1. MgCp2 adsorbed on hydroxylated β-Ga2O3(010), with 5.8 terminal OH and 5.8 bridging OH per nm², coverage 0.73 per nm², intact: r²SCAN+rVV10 (remark: partly dissociated, with a bond stretched by over 18%) shortest bond from adsorbate Mg to surface O 1.98 Å, largest-magnitude change in Mg-C bond length on adsorption (signed) 1.431 Å, largest C-C bond length change, adsorbed minus free molecule -0.017 Å